When a Cd_{In} center in CuAu-ordered AlInAs2 (25% Cd-doped, at a (001) biaxial strain of +2.4% (ordered structure's axes)) is calculated with PBEsol, the lattice parameter a is 4.258 angstrom, the lattice parameter c is 5.699 angstrom, the mean dopant–neighbour distance over the 4 closest atoms is 2.608 angstrom and the relative change in mean atomic volume is -0.093 %.

Experiment gives the (110) surface of In1 Sb1 (F-43m) an electron affinity of 4.59 eV (single crystal, (110) face, photoelectric threshold minus gap). When the (110) face of In1 Sb1 (9.2 Å thick) is calculated with r²SCAN, the electron affinity is 3.80 eV.